First-principles data

crystal  case  method  remark  aluminum-27 A-tensor principal value closest to zero [MHz]  principal ²⁷Al hyperfine coupling of second-largest magnitude [MHz]  largest-magnitude principal component of A(²⁷Al) [MHz]
α-Al2O3  Ge-Zr pair (Ge_Al–Zr_Al), charge -1, spin 1/2, about C3 symmetry, nucleus: Al with 6 O at 1.79 to 1.99 Å, 2.99 Å from the atom with the most spin, mean of 3 alike  HSE06  the isotropic part lacks core polarization  3.48  3.89  4.92